With DFT (r2SCAN), we obtain for rhombohedral Zr3Ag2Al7 [No. 166] a reflectance at 450 nm of 54 %, a reflectance at 550 nm of 55 %, a reflectance at 633 nm of 52 % and a reflectance at 650 nm of 53 %. With r2SCAN shifted to the HSE06 gap, we obtain for tetragonal potassium tetraperoxoniobate(V) (K3Nb(O2)4) [No. 121] an absorption threshold for vertical transitions at α = 1 μm⁻¹ of 4.84 eV, a calculated onset energy in excess of the band gap E_g of 0.22 eV, an absorption threshold for vertical transitions at α = 10 μm⁻¹ of 5.18 eV, a direct-transition absorption coefficient α(589 nm) of 0.00 per μm and an ideal solar cell efficiency η (thickness L = 0.5 μm, direct absorption) of 0.0 %.